Within r²SCAN, CuIrZr2 (space group #26) (remark: metallic, and in good metals electrons carry most of the heat) is found to have a B/G of 3.38, a longitudinal speed of sound of 4.63 km s⁻¹, a transverse sound velocity of 2.13 km s⁻¹, a mean sound velocity v_m of 2.40 km s⁻¹, a characteristic Debye temperature Θ of 272 K and a minimum lattice contribution to the thermal conductivity of 0.72 W/(m K).